Calculated properties

compound; symmetry; case; functional; remark; result
amorphous In-Ga-Zn oxide (In:Ga:Zn = 2:1:1); -; "O atom (bonded to 1 In and 3 Zn; 2.82 Å from the defect) at an O vacancy holding two H (charge 0; as two H on metals; the missing O was bonded to 1 In, 1 Ga and 1 Zn; nearest metals Zn at 1.5 Å, Ga at 2.0 Å, In at 2.2 Å, Ga at 2.8 Å and Zn at 3.7 Å)"; r2SCAN; "such values missed their lab check; a learned potential made the glass"; "quadrupole coupling C_Q of ¹⁷O -2.20 MHz; field-gradient asymmetry η 0.57"
β-Ga2O3; C2/m; N incorporated on the O sublattice adjacent to N incorporated on the O sublattice, charge -1, spin 1/2, on the O site with 3 Ga at a mean 1.87 Å and the O site with 3 Ga at a mean 1.87 Å, about C2h symmetry, nucleus: O with 3 Ga at 1.86 to 1.94 Å, 3.07 Å from the atom with the most spin, mean of 4 alike; HSE06; this charge is never the stable one; "isotropic ¹⁷O hyperfine coupling a -1.39 MHz; axial ¹⁷O hyperfine coupling b (A∥ = a + 2b) -1.11 MHz; quadrupole coupling eQVzz/h of ¹⁷O 5.25 MHz; field-gradient asymmetry η 0.31; net spin on the atom (in its Voronoi cell) 0.005 electrons; net p spin on the atom (in its PAW sphere) 0.004 electrons"
amorphous In-Zn oxide (In:Zn = 1:3); -; "In atom (bonded to 6 O; 3.74 Å from the defect) at interstitial H (charge +1; as a hydroxyl; nearest metals Zn at 2.5 Å, Zn at 2.5 Å, Zn at 2.5 Å, Zn at 2.6 Å and Zn at 2.7 Å)"; HSE06 on r²SCAN geometries; "such values missed their lab check, which had only other elements; a learned potential made the glass"; quadrupole coupling C_Q of ¹¹⁵In -216 MHz
Ge-doped wurtzite Al0.75Sc0.25N with Ge on 12.5% of cation sites and charge-compensating vacancies on 4.17% of cation sites; -; stress-free, one quasi-random Al28Sc12Ge6N48 cell, single domain; r²SCAN+rVV10; not checked against measurements; "elastic constant C11 305 GPa; elastic constant C12 135 GPa; elastic constant C13 108 GPa; elastic constant C33 242 GPa; elastic constant C44 94 GPa"
InGaZnO4 (R3m) with Ca on 6.25% of the Zn sites (7.7×10²⁰ cm⁻³); -; crystal with Ga and Zn in separate layers, periodic array of neutral dopants, at the undoped r2SCAN lattice, no spin-orbit coupling; LAK on r²SCAN geometries; not checked against measurements; "calculated band gap of the undoped host 1.978 eV; calculated gap between the doped cell's filled and empty bands (at the sampled k-points) 2.061 eV"
clean Mo(110); -; C atom (bonded to 2 H, O and C) of intact adsorbed SiMe3(OEt), coverage 0.89 per nm²; r²SCAN ΔSCF on r²SCAN+rVV10 geometries; its lab check passed, but had no case like this; core-level C 1s binding energy (from the Fermi level, calibrated to one measured line) 286.63 eV
AuCu3-type YIn3; -; r2SCAN structure; LAK + Boltzmann transport with a constant relaxation time; the same calculation in r2SCAN missed its lab check on Hall coefficients for a constant mean free path; ordinary weak-field Hall coefficient at 295 K (negative if electron-like) -3.83 ×10⁻¹⁰ m³/C
ligand-exchange pathway from CuI + AlH3 to CuH + AlH2I in the gas phase; -; -; ωB97X-D3(BJ); -; "reaction entropy at 298 K and 1 bar 5.9 J/(mol K); zero-point contribution to the reaction enthalpy -2.2 kJ/mol"